First-principles data

fluorite-type CrH2 by DFT (r2SCAN) (remark: not the ground state; doubtful) => formation energy 0.00 eV per atom
Cu2SnHfO4 [Cm] by vdW-DF-cx => formation energy -1.61 eV per atom